Simulation summary

rev-vdW-DF2 run on solid Mo2(C8H18N2)3 (C8H18N2 has SMILES CC(C)[N-]CC[N-]C(C)C), molecular solid, space group: C2/c, formula units per primitive cell: 2 finished: mean Mo-N bond length = 1.978 Å, mean bridged Mo-Mo distance = 2.197 Å, shortest intermolecular H-H contact = 2.20 Å, shortest intermolecular C-H contact = 2.99 Å, shortest intermolecular C-C contact = 3.66 Å